First-principles data

GGA-PBEsol gives scandium iron oxide (Sc3FeO6) in R-3, rhombohedral (remark: not the ground state) a C44 of 74.99 GPa, a maximum local spin moment of 3.922 μB, a Hill-averaged Poisson ratio of 0.316, a vL (polycrystal) of 8.241 km s⁻¹, a polycrystalline transverse sound velocity of 4.274 km s⁻¹ and a θD from the mean sound velocity of 633.7 K.

PET-OMat-S (machine-learned potential) gives Fe2Ru9Au intermetallic in P4/mmm, tetragonal a C44 of 180.7 GPa, a Hill-averaged Poisson ratio of 0.247, a vL (polycrystal) of 5.985 km s⁻¹, a polycrystalline transverse sound velocity of 3.469 km s⁻¹ and a θD from the mean sound velocity of 480.0 K.

PET-MAD-S 1.6+D3(BJ) (machine-learned potential) gives Zr2TiS4Se2 in P3m1, trigonal a C44 of 9.34 GPa and a Hill-averaged Poisson ratio of 0.222.

GGA-PBEsol gives MnIr2Sn4 intermetallic in R-3m, rhombohedral (remark: not the ground state) a C44 of -7.79 GPa and a maximum local spin moment of 3.347 μB.

PET-OMat-S (machine-learned potential) gives Sc5Pt4Ga intermetallic in P4/mmm, tetragonal a C44 of 53.66 GPa, a Hill-averaged Poisson ratio of 0.344, a vL (polycrystal) of 4.197 km s⁻¹, a polycrystalline transverse sound velocity of 2.045 km s⁻¹ and a θD from the mean sound velocity of 259.7 K.

MACE-MPA-0 (machine-learned potential) gives NbVPd6 intermetallic in P-6m2, hexagonal a C44 of 45.06 GPa, a Hill-averaged Poisson ratio of 0.330, a vL (polycrystal) of 5.020 km s⁻¹, a polycrystalline transverse sound velocity of 2.527 km s⁻¹ and a θD from the mean sound velocity of 339.4 K.

MACE-MPA-0 (machine-learned potential) predicts that Nb7Pt in I4/mmm has a C44 of 38.99 GPa, a Hill-averaged Poisson ratio of 0.392, a vL (polycrystal) of 5.355 km s⁻¹, a polycrystalline transverse sound velocity of 2.256 km s⁻¹ and a θD from the mean sound velocity of 291.1 K.

EAM (force field) gives Co3PtNi4 intermetallic in P4/mmm, tetragonal a C44 of 100.8 GPa, a Hill-averaged Poisson ratio of 0.341, a vL (polycrystal) of 4.918 km s⁻¹, a polycrystalline transverse sound velocity of 2.413 km s⁻¹ and a θD from the mean sound velocity of 358.5 K.

MACE-MPA-0 (machine-learned potential) predicts that ErZrCo2 intermetallic in P4/mmm, tetragonal has a C44 of 37.67 GPa, a Hill-averaged Poisson ratio of 0.319, a vL (polycrystal) of 4.297 km s⁻¹, a polycrystalline transverse sound velocity of 2.215 km s⁻¹ and a θD from the mean sound velocity of 286.1 K.

PET-OMat-S (machine-learned potential) predicts that MoNi8 intermetallic in I4/mmm, tetragonal has a C44 of 130.3 GPa, a Hill-averaged Poisson ratio of 0.307, a vL (polycrystal) of 5.989 km s⁻¹, a polycrystalline transverse sound velocity of 3.160 km s⁻¹ and a θD from the mean sound velocity of 470.1 K.

PET-MAD-S 1.6 (machine-learned potential) gives Cs2TeCl4Br2 in I4/mmm, tetragonal a C44 of 8.07 GPa, a Hill-averaged Poisson ratio of 0.268, a vL (polycrystal) of 2.323 km s⁻¹, a polycrystalline transverse sound velocity of 1.308 km s⁻¹ and a θD from the mean sound velocity of 133.5 K.

SevenNet-l3i5 (machine-learned potential) gives barium praseodymium aluminum oxide (BaPrAlO4) in I4mm, tetragonal (remark: doubtful: it relaxed to a cell whose proportions differ from the given one's by over 8%) a C44 of 71.59 GPa, a Hill-averaged Poisson ratio of 0.260, a vL (polycrystal) of 5.689 km s⁻¹, a polycrystalline transverse sound velocity of 3.239 km s⁻¹ and a θD from the mean sound velocity of 444.1 K.

SevenNet-l3i5 (machine-learned potential) gives Bi2STeH2 in P-3m1, trigonal a C44 of 34.88 GPa, a Hill-averaged Poisson ratio of 0.355, a vL (polycrystal) of 3.733 km s⁻¹, a polycrystalline transverse sound velocity of 1.768 km s⁻¹ and a θD from the mean sound velocity of 221.9 K.

r²SCAN predicts that fluorite-type platinum dialuminide in Fm-3m, cubic has a C44 of 50.35 GPa, a Hill-averaged Poisson ratio of 0.359, a vL (polycrystal) of 5.017 km s⁻¹, a polycrystalline transverse sound velocity of 2.355 km s⁻¹ and a θD from the mean sound velocity of 306.2 K.

HSE predicts that Ti2Fe2Rh2GaAl in P-4m2, tetragonal has a C44 of 156.6 GPa, a Hill-averaged Poisson ratio of 0.225, a vL (polycrystal) of 7.084 km s⁻¹, a polycrystalline transverse sound velocity of 4.221 km s⁻¹ and a θD from the mean sound velocity of 592.6 K.

MACE-MPA-0 (machine-learned potential) predicts that V4Mn3 intermetallic in R-3m, rhombohedral has a C44 of 110.2 GPa, a Hill-averaged Poisson ratio of 0.314, a vL (polycrystal) of 6.702 km s⁻¹, a polycrystalline transverse sound velocity of 3.492 km s⁻¹ and a θD from the mean sound velocity of 505.9 K.

PET-OMAD-S (machine-learned potential) gives NbPt5Pd2 intermetallic in I4/mmm, tetragonal a C44 of 98.99 GPa, a Hill-averaged Poisson ratio of 0.345, a vL (polycrystal) of 4.417 km s⁻¹, a polycrystalline transverse sound velocity of 2.147 km s⁻¹ and a θD from the mean sound velocity of 290.7 K.

GFN1-xTB (tight binding) gives B4P3As in R3m, rhombohedral a C44 of 121.3 GPa, a Hill-averaged Poisson ratio of 0.175, an empirically predicted hardness HV of 20.18 GPa, a vL (polycrystal) of 9.734 km s⁻¹, a polycrystalline transverse sound velocity of 6.110 km s⁻¹ and a θD from the mean sound velocity of 869.2 K.

GFN1-xTB (tight binding) gives indium gallium nitride (In2GaN3) in P-4m2, tetragonal a C44 of 43.82 GPa, a Hill-averaged Poisson ratio of 0.312, an empirically predicted hardness HV of 5.413 GPa, a vL (polycrystal) of 4.661 km s⁻¹, a polycrystalline transverse sound velocity of 2.435 km s⁻¹ and a θD from the mean sound velocity of 324.4 K.

GGA-PBEsol gives MgNbNi2 intermetallic in Fm-3m, cubic a C44 of 76.74 GPa, a Hill-averaged Poisson ratio of 0.335, a vL (polycrystal) of 5.811 km s⁻¹, a polycrystalline transverse sound velocity of 2.895 km s⁻¹ and a θD from the mean sound velocity of 404.3 K.

PET-OMat-S (machine-learned potential) gives MgAlAsSe in R3m, rhombohedral a C44 of 19.30 GPa, a Hill-averaged Poisson ratio of 0.297, a vL (polycrystal) of 5.090 km s⁻¹, a polycrystalline transverse sound velocity of 2.735 km s⁻¹ and a θD from the mean sound velocity of 310.2 K.

MACE-MPA-0 (machine-learned potential) gives RuCo8 intermetallic in I4/mmm, tetragonal a C44 of 141.6 GPa, a Hill-averaged Poisson ratio of 0.276, a vL (polycrystal) of 6.061 km s⁻¹, a polycrystalline transverse sound velocity of 3.374 km s⁻¹ and a θD from the mean sound velocity of 498.4 K.

PET-OMAD-S (machine-learned potential) gives RbZnSeH in R-3m, rhombohedral a C44 of 23.05 GPa, a Hill-averaged Poisson ratio of 0.262, a vL (polycrystal) of 3.619 km s⁻¹, a polycrystalline transverse sound velocity of 2.057 km s⁻¹ and a θD from the mean sound velocity of 241.3 K.

PET-OMAD-S (machine-learned potential) gives Cd4HgSTe4 in R3m, rhombohedral a C44 of 11.63 GPa, a Hill-averaged Poisson ratio of 0.359, a vL (polycrystal) of 3.113 km s⁻¹, a polycrystalline transverse sound velocity of 1.462 km s⁻¹ and a θD from the mean sound velocity of 153.8 K.